| crystal | symmetry | system | theory | remark | result |
|---|---|---|---|---|---|
| CuTaS3 | Pnma, #62 | - | a photovoltaic cell's simulation (drift-diffusion, with HSE06's gap and AMSET on r²SCAN's bands) | - | cell efficiency in sunlight 11.37 %; fill factor in sunlight 69 %; short-circuit current per watt in sunlight 355 mA/W; open-circuit voltage in sunlight 0.46 V |
| CaSb2Te4 | R-3m, #166 | - | a photovoltaic cell's simulation (drift-diffusion, with HSE06's gap and AMSET on r²SCAN's bands) | - | cell efficiency in sunlight 1.23 %; fill factor in sunlight 35 %; short-circuit current per watt in sunlight 502 mA/W; open-circuit voltage in sunlight 0.07 V |
| Ba2BiTaO6 | C2/m, #12 | light: sun, lifetime: 1, gap: HSE06, bands: semilocal, hole mobility: 0.98 | a photovoltaic cell's simulation (drift-diffusion from r²SCAN and HSE06, with an input set by hand) | with an input set by hand | cell efficiency in sunlight 2.31 %; open-circuit voltage in sunlight 2.13 V; short-circuit current per watt in sunlight 15 mA/W; fill factor in sunlight 73 % |
| CdSnP2 chalcopyrite | - | light: sun, lifetime: 1, gap: G0W0, bands: semilocal | a photovoltaic cell's simulation (drift-diffusion, with G0W0's gap and AMSET on r²SCAN's bands) | - | cell efficiency in sunlight 15.7 %; open-circuit voltage in sunlight 0.58 V; short-circuit current per watt in sunlight 368 mA/W; fill factor in sunlight 74 % |
| Sb2TeSe2 | C2/m, #12 | - | a photovoltaic cell's simulation (drift-diffusion, with HSE06's gap and AMSET on r²SCAN's bands) | - | cell efficiency in sunlight 0.84 %; fill factor in sunlight 33 %; short-circuit current per watt in sunlight 428 mA/W; open-circuit voltage in sunlight 0.06 V |
| TlTaS3 | Pnma, #62 | - | a photovoltaic cell's simulation (drift-diffusion, with HSE06's gap and AMSET on r²SCAN's bands) | - | cell efficiency in sunlight 1.47 %; fill factor in sunlight 39 %; short-circuit current per watt in sunlight 373 mA/W; open-circuit voltage in sunlight 0.10 V |
| CdAlSbS | R3m, #160 | - | a photovoltaic cell's simulation (drift-diffusion, with HSE06's gap and AMSET on r²SCAN's bands) | - | cell efficiency in sunlight 4.2 %; fill factor in sunlight 56 %; short-circuit current per watt in sunlight 328 mA/W; open-circuit voltage in sunlight 0.23 V |
| CdGaAlSe4 | I-4 | - | a photovoltaic cell's simulation (drift-diffusion, with HSE06's gap and AMSET on r²SCAN's bands) | - | cell efficiency in sunlight 8.26 %; fill factor in sunlight 86 %; short-circuit current per watt in sunlight 53 mA/W; open-circuit voltage in sunlight 1.81 V |
| ullmannite-type IrSbSe | - | - | a photovoltaic cell's simulation (drift-diffusion, with HSE06's gap and AMSET on r²SCAN's bands) | - | cell efficiency in sunlight 12.3 %; fill factor in sunlight 82 %; short-circuit current per watt in sunlight 144 mA/W; open-circuit voltage in sunlight 1.04 V |
| BaCu2Te2 | Pnma, #62 | - | a photovoltaic cell's simulation (drift-diffusion, with HSE06's gap and AMSET on r²SCAN's bands) | - | cell efficiency in sunlight 8.53 %; fill factor in sunlight 66 %; short-circuit current per watt in sunlight 322 mA/W; open-circuit voltage in sunlight 0.40 V |
| Ge2SeS | P-1, #2 | light: sun, lifetime: 1, gap: HSE06, bands: semilocal | a photovoltaic cell's simulation (drift-diffusion, with HSE06's gap and AMSET on r²SCAN's bands) | - | cell efficiency in sunlight 11.3 %; open-circuit voltage in sunlight 0.78 V; short-circuit current per watt in sunlight 187 mA/W; fill factor in sunlight 77 % |
| RhSbAs | P21/c | - | a photovoltaic cell's simulation (drift-diffusion, with HSE06's gap and AMSET on r²SCAN's bands) | - | cell efficiency in sunlight 0.281 %; fill factor in sunlight 28 %; short-circuit current per watt in sunlight 466 mA/W; open-circuit voltage in sunlight 0.02 V |